According to HSE06, Sb at the Li position in lithium niobite (LiNbO<sub>2</sub>) (substitution level 1/8) has a lattice constant a of 2.906 Å, a lattice constant c of 11.33 Å, a mean dopant–neighbour distance over the 6 closest atoms of 2.469 Å and a per-atom volume change ΔV/V<sub>0</sub> of 9.937 %. At the r²SCAN level, Nb substituting for V (site 1 of 4) in TiV8Mo3 [P3m1] (1 in 24) shows a lattice constant a of 4.990 Å, a lattice constant c of 8.012 Å, a mean dopant–neighbour distance over the 6 closest atoms of 2.551 Å and a per-atom volume change ΔV/V<sub>0</sub> of 1.032 %. According to r²SCAN, Au at the Ir position (site 1 of 3) in Ge<sub>3</sub>Ir<sub>4</sub>La<sub>2</sub>Ni [P-4m2] (substitution level 1/12) has a lattice constant a of 4.217 Å, a lattice constant c of 10.37 Å, a mean dopant–neighbour distance over the 4 closest atoms of 2.608 Å and a per-atom volume change ΔV/V<sub>0</sub> of 0.868 %. According to r²SCAN, SnGe4C [Cm] has a lattice constant a of 12.82 Å, a lattice constant b of 3.823 Å, a lattice constant c of 5.490 Å, a ρ<sub>calc</sub> of 5.730 g cm⁻³, an average nearest-neighbour interatomic distance of 2.207 Å and a lattice parameter β (conventional cell) of 114.8 °.